Relaxed structures from a DFT study of the aqueous cleavage of the Si-Si bond of SiH2(SiH3)-SiH3 (a cluster model of silicon) by HF2⁻; 6 further explicit waters

They can include metastable forms and fragments. Learned potentials proposed many of the starting structures.

The reactants' complex (2 F, 21 H, 6 O and 3 Si atoms, charge -1, singlet), relaxed in B3LYP-D4 in a continuum of water:
32
pbc="F F F"
Si 0.577 -2.535 1.831
Si 0.267 -1.854 -0.394
Si 2.305 -1.995 -1.551
F -3.021 1.182 -0.647
F -2.438 0.227 -2.662
O -0.31 1.168 2.309
O 2.194 1.14 1.142
O -2.615 -0.109 1.64
O -1.125 2.904 0.209
O 1.175 2.265 -1.213
O 0.192 0.814 -3.369
H -0.676 -2.418 2.624
H 1.63 -1.716 2.486
H 1.013 -3.958 1.86
H -0.73 -2.754 -1.037
H -0.258 -0.469 -0.44
H 2.126 -1.832 -3.017
H 3.242 -0.948 -1.068
H 2.929 -3.323 -1.305
H -2.708 0.661 -1.733
H -1.109 0.609 2.125
H -0.367 1.406 3.246
H 2.634 0.281 1.218
H 1.327 1.034 1.598
H -2.801 0.298 0.757
H -2.597 -1.065 1.486
H -0.826 2.437 1.018
H -1.842 2.325 -0.14
H 1.638 1.785 -0.491
H 0.335 2.555 -0.781
H 0.566 1.288 -2.59
H -0.725 0.595 -3.109

The products' complex (2 F, 21 H, 6 O and 3 Si atoms, charge -1, singlet), relaxed in B3LYP-D4 in a continuum of water:
32
pbc="F F F"
Si 3.24 -0.723 -0.006
Si 1.482 -1.779 -1.161
Si 1.378 1.921 -2.842
F 2.589 -2.487 -2.31
F 0.247 -1.035 0.082
O -2.391 1.835 -0.932
O -1.431 0.577 3.142
O -0.296 1.593 0.812
O -3.603 -0.697 1.96
O -2.439 -0.925 -0.514
O 0.345 -1.555 2.741
H 4.185 -0.065 -0.952
H 4.037 -1.738 0.745
H 2.805 0.302 0.981
H 0.982 -3.104 -0.714
H 0.719 -1.059 -2.21
H 1.652 3.332 -3.216
H -0.073 1.654 -2.981
H 2.143 1.02 -3.737
H 0.031 0.733 0.48
H -2.025 2.079 -1.795
H -1.615 1.852 -0.313
H -0.789 -0.169 3.137
H -2.255 0.175 2.779
H -0.724 1.35 1.669
H -2.493 0.022 -0.782
H -4.396 -0.153 1.841
H -3.226 -0.806 1.049
H -1.488 -1.051 -0.312
H 1.795 1.701 -1.438
H 1.253 -1.382 3.03
H 0.36 -1.417 1.768

An intermediate (2 F, 21 H, 6 O and 3 Si atoms, charge -1, singlet), relaxed in B3LYP-D4 in a continuum of water:
32
pbc="F F F"
Si -3.447 -0.855 -0.675
Si -1.577 0.158 -1.661
Si -0.738 -2.028 -2.461
F 2.204 2.161 -1.034
F -2.093 1.847 -1.049
O -1.116 2.133 1.445
O 1.469 2.67 1.151
O 1.652 -1.257 1.233
O 2.582 0.818 2.753
O -0.8 -0.499 2.244
O 2.53 -0.515 -1.219
H -2.992 -1.727 0.451
H -4.13 -1.761 -1.645
H -4.496 0.044 -0.111
H -1.658 0.684 -3.055
H -0.326 0.332 -0.875
H 0.669 -1.921 -3.002
H -1.475 -2.702 -3.586
H -0.605 -3.116 -1.431
H 0.483 2.497 1.243
H -1.506 2.079 0.541
H -1.057 1.193 1.744
H 1.851 2.394 -0.029
H 1.911 2.023 1.77
H 1.945 -1.04 0.307
H 1.938 -2.168 1.397
H 3.551 0.84 2.746
H 2.334 0 2.254
H 2.39 0.461 -1.221
H 0.036 -0.815 1.827
H 1.964 -0.858 -1.93
H -1.493 -1.069 1.875

An intermediate (2 F, 21 H, 6 O and 3 Si atoms, charge -1, singlet), relaxed in B3LYP-D4 in a continuum of water:
32
pbc="F F F"
Si 0.89 -1.44 -2.972
Si 1.023 -1.462 -0.631
Si 1.316 2.381 -1.469
F 2.643 -1.516 -0.267
F -0.472 -2.168 2.98
O -1.584 -1.291 -1.014
O 0.666 1.923 2.237
O -1.966 1.432 1.585
O -2.17 -1.217 1.634
O -1.83 1.4 -1.212
O 1.648 -0.495 3.137
H 0.242 -2.7 -3.432
H 2.247 -1.385 -3.58
H 0.093 -0.299 -3.482
H 0.561 -0.255 0.075
H 0.515 -2.709 -0.017
H 2.206 1.25 -1.986
H 2.008 2.504 -0.104
H 2.078 3.529 -2.131
H -1.998 -1.391 0.672
H -1.76 -0.336 -1.215
H -2.094 -1.807 -1.657
H 1.053 1.061 2.526
H 1.105 2.123 1.388
H -1.027 1.631 1.83
H -1.988 1.523 0.605
H -2.114 -0.215 1.701
H -1.235 -1.738 2.356
H -2.42 1.872 -1.821
H -0.907 1.786 -1.375
H 0.914 -1.146 3.059
H 2.358 -0.845 2.579

An intermediate (2 F, 21 H, 6 O and 3 Si atoms, charge -1, singlet), relaxed in B3LYP-D4 in a continuum of water:
32
pbc="F F F"
Si -0.076 -1.787 -1.229
Si 1.916 -2.542 -0.235
Si 1.912 1.729 -2.043
F 2.574 -3.26 -1.674
F 1.216 -1.758 1.386
O -3.165 0.876 -0.765
O -0.614 2.05 1.592
O -2.458 0.343 1.844
O -1.238 -2.025 2.402
O -1.011 2.669 -0.897
O 1.644 0.853 1.57
H -1.219 -2.629 -0.767
H -0.075 -1.855 -2.717
H -0.391 -0.391 -0.837
H 1.917 -3.824 0.514
H 3.07 -1.628 -0.05
H 2.81 1.403 -0.841
H 2.99 2.453 -2.847
H 2.049 0.367 -2.717
H -2.052 -0.551 1.987
H -3.06 0.165 -1.415
H -2.414 1.49 -0.934
H 0.297 1.562 1.598
H -0.761 2.37 0.636
H -1.359 1.332 1.757
H -2.781 0.367 0.91
H -0.324 -1.98 2.03
H -1.646 -2.791 1.971
H -0.128 2.437 -1.356
H -1.183 3.599 -1.114
H 2.063 1.081 0.716
H 1.494 -0.124 1.524
